| formula | symmetry | functional | remark | compression modulus [GPa] |
|---|---|---|---|---|
| MgZn₃Ge₂O₈ | R-3m | DFT-PBEsol | - | 182 |
| molybdenum ruthenium silicide MoRu₅Si₄ | P4/mmm | PET-MAD-S 1.6 (machine-learned potential) | - | 235 |
| Ge₄As₃P | I4mm | DFT-PBEsol | - | 76 |
| NbMo3 | Fm-3m | DFT-PBEsol | - | 256 |
| BaAgAuSiSe₄ | C2 | PET-OMat-S (machine-learned potential) | - | 28 |
| intermetallic Y₂ZrAg₃ | P-3m1 | PET-OMat-S (machine-learned potential) | - | 72 |
| intermetallic TaVSn₂ | Imm2 | PET-MAD-S 1.6 (machine-learned potential) | - | 109 |
| Al₃PAsSb | P3m1 | PET-OMAD-S (machine-learned potential) | - | 64 |
| barium zinc oxide BaZn₂O₃ | Immm | rigid-ion Morse (force field) | doubtful: it relaxed to a cell whose proportions differ from the given one's by over 8% | 122 |
| intermetallic NbRuMo₄ | Cmmm | SevenNet-l3i5 (machine-learned potential) | - | 218 |
| intermetallic SrCuSn₃ | I4mm | MACE-MPA-0 (machine-learned potential) | - | 49 |
| lanthanum nickel phosphide LaNiP | I4₁md | DFT-HSE06 | - | 114 |